Simulation summary

Within r2SCAN+U, with HSE06's ε∞, CrWO$_5$ (P4/n, tetragonal) is found to have a static relative permittivity of 43.7.
Within r2SCAN+U, spinel Ni$_2$GeO$_4$ is found to have a total magnetic moment per atom of 0.00 μ_B/atom.
half-Heusler ScAuSn was studied in Meep, on r2SCAN with the gap of HSE06, where its wire-grid PER at 365 nm equals 34.9 dB and its WGP transmittance at 365 nm equals 64 %.
Within HSE, MgSnSb$_2$ (I$\bar{4}$2d, tetragonal) is found to have a theoretical smallest direct gap of 0.96 eV.